{"formula": "bare RuAl(110)", "case": "ordered monolayer of the alkyne C12H5F17 (R-C≡CH → RCC* + ½ H2, R = 1H,1H,2H,2H-perfluorodecyl), 2.28 molecules per nm², 2 per cell", "xc": "optB88-vdW on rev-vdW-DF2 geometries", "remark": "not checked against measurements; r2SCAN+rVV10's magnetism here may be an artefact; noisy by about 0.05 eV", "work function of the unfunctionalized surface [eV]": 4.93}